Calculated properties

Q: What does r2SCAN+rVV10 give for perovskite CaTiO3 with 2 K for Ca and 2 Ta for Ti in 8 formula units (one quasi-random cell, stress-free) (remark: not checked against measurements; the perovskite cell's tilts and polarity may come from its cation order)?
A: The excess energy over a mechanical mixture of 0.75 perovskite CaTiO3 and 0.25 perovskite KTaO3 is 113.4 meV per formula unit.